Calculated properties

CsKO (C2/m, No. 12) by r2SCAN, averaged at 300 K => mean hole mass 7.57 mₑ
LiHg2S2I (Cmc2_1, No. 36) by r2SCAN, averaged at 300 K => mean hole mass 0.577 mₑ
K2O2 (Immm) by r2SCAN, averaged at 300 K => mean hole mass 5.41 mₑ
Lu2FeN3 (Immm, No. 71) by r2SCAN, averaged at 300 K => mean hole mass 0.91 mₑ
BiOAt (P4/nmm, No. 129) by r2SCAN+rVV10, averaged at 300 K => mean hole mass 0.53 mₑ
Cu2CdO2 (I4_1/amd, No. 141) by a calculation of effective masses (r2SCAN on HSE06's structure, without spin-orbit coupling) => mean hole mass 3.77 mₑ, density-of-states mass of the electrons 0.96 mₑ, electron mass in the lightest direction 0.50 mₑ, electron mass in the heaviest direction 1.30 mₑ, electrons' distance to the next band at their edge 1.05 eV, density-of-states mass of the holes 5.03 mₑ
Zr2I3Cl (Pmn2_1, No. 31) by r2SCAN+rVV10, averaged at 300 K => mean hole mass 1.02 mₑ
beta-Li3Sb by r2SCAN, averaged at 300 K => mean hole mass 0.36 mₑ
CsBi2CuS4 (Cmc21) by r2SCAN+rVV10, averaged at 300 K => mean hole mass 1.67 mₑ
Li2GeTeO6 (R3) by a calculation of effective masses (r2SCAN on HSE06's structure, without spin-orbit coupling) => mean hole mass 6.32 mₑ, density-of-states mass of the electrons 0.55 mₑ, electron mass in the lightest direction 0.49 mₑ, electron mass in the heaviest direction 0.75 mₑ, electrons' distance to the next band at their edge 3.21 eV, density-of-states mass of the holes 19.40 mₑ
In2GaPS2 (P3m1, No. 156) by r2SCAN+rVV10, averaged at 300 K => mean hole mass 0.36 mₑ
Th2ZrN3Br3 (Pmmn, No. 59) by r2SCAN+rVV10, averaged at 300 K => mean hole mass 1.16 mₑ
LiGa2SbO6 (R3, No. 146) by PBE, averaged at 300 K => mean hole mass 2.87 mₑ
Tl2ZnS4 (P21/m) by r2SCAN+rVV10, averaged at 300 K => mean hole mass 1.35 mₑ
rhombohedral SbI3 by r2SCAN+D3, averaged at 300 K => mean hole mass 2.381 mₑ
LiBiTe2 (I4_1/amd, No. 141) by r2SCAN, averaged at 300 K => mean hole mass 0.41 mₑ
Sr2CrSbO6 (C2/m, No. 12) by r2SCAN+U, averaged at 300 K => mean hole mass 3.35 mₑ
InGa11B4O24 (Pm) by r2SCAN, averaged at 300 K => mean hole mass 4.52 mₑ
β-Cu2HgI4 by r2SCAN+rVV10, averaged at 300 K => mean hole mass 1.06 mₑ
CdSb2Br2 (P-3m1, No. 164) by r2SCAN+D4, averaged at 300 K => mean hole mass 0.38 mₑ
CuHgSI (Pna2_1, No. 33) by r2SCAN+rVV10, averaged at 300 K => mean hole mass 1.36 mₑ
InSnSeCl (P4/nmm, No. 129) by r2SCAN, averaged at 300 K => mean hole mass 0.15 mₑ
Mg2P2Se6 (R-3) by a calculation of effective masses (r2SCAN on HSE06+D3's structure, without spin-orbit coupling) => mean hole mass 0.97 mₑ, density-of-states mass of the electrons 2.89 mₑ, electron mass in the lightest direction 0.43 mₑ, electron mass in the heaviest direction 47.56 mₑ, electrons' distance to the next band at their edge 0.23 eV, density-of-states mass of the holes 4.01 mₑ
Li2MgZnSb2 (I-42d) by r2SCAN, averaged at 300 K => mean hole mass 0.37 mₑ
Rb2AgBiBr6 (Fm-3m) by r2SCAN+rVV10, averaged at 300 K => mean hole mass 0.39 mₑ
LiBaSb (P6_3/mmc, No. 194) by r2SCAN+rVV10, averaged at 300 K => mean hole mass 0.43 mₑ
CdSb2S3Br2 (P-3m1, No. 164) by r2SCAN+rVV10, averaged at 300 K => mean hole mass 1.38 mₑ
β-ZrNCl by r2SCAN+D4, averaged at 300 K => mean hole mass 1.20 mₑ
CrSnO2F (P4mm, No. 99) by r2SCAN+rVV10, averaged at 300 K => mean hole mass 1.19 mₑ
Po2TeO6 (P-3m1, No. 164) by r2SCAN, averaged at 300 K => mean hole mass 1.41 mₑ
PtSnS (Pca2_1, No. 29) by r2SCAN, averaged at 300 K => mean hole mass 0.50 mₑ
YCuS2 (P2_12_12_1, No. 19) by r2SCAN, averaged at 300 K => mean hole mass 1.43 mₑ